Formula & Case & Method & Remark & Ga 2p chemical shift in binding energy, referenced to the average of all Ga sites in the defect-free film [eV] \\
\hline
Ga2O3 in the amorphous phase & Ga atom (with a share of the trapped electrons; neighbours O at 1.89, 1.89 and 2.01 Å; nearest metal Ga at 2.53 Å; 1.37 Å from the defect) at an O vacancy (charge 0; the missing O was bonded to 3 Ga; nearest metals Ga at 1.4 Å, Ga at 1.5 Å, Ga at 2.3 Å, Ga at 3.3 Å and Ga at 3.3 Å) & LAK ΔSCF on r2SCAN geometries & not checked against measurements; a learned potential made the glass & -0.16 \\